Calculated properties

HfZrPd6 (space group P4/mmm) by PET-OMat-S (machine-learned potential) (remark: without LO-TO splitting) => top optical phonon 205 cm⁻¹
Cd3BeSn2Se6 (space group P3m1, No. 156) by PET-MAD-S 1.6 (machine-learned potential) (remark: without LO-TO splitting) => top optical phonon 433 cm⁻¹
Ga2AlCo2 (space group P-3m1, No. 164) by HSE06 (remark: without LO-TO splitting) => top optical phonon 375 cm⁻¹
TiMnIrPt (space group Pmmm) by MACE-MPA-0 (machine-learned potential) (remark: without LO-TO splitting) => top optical phonon 252 cm⁻¹
Al6RuCu5 (space group Cmmm, No. 65) by PBEsol (remark: without LO-TO splitting) => top optical phonon 371 cm⁻¹
GaNaO2 (space group P63/mmc, No. 194) by PBEsol (remark: without LO-TO splitting) => top optical phonon 650 cm⁻¹
CdBeSe2 (space group I-42d, No. 122) by SOGGA (remark: without LO-TO splitting) => top optical phonon 514 cm⁻¹
IrMoO5 (space group Pmma) by PET-MAD-S 1.6 (machine-learned potential) (remark: without LO-TO splitting) => top optical phonon 826 cm⁻¹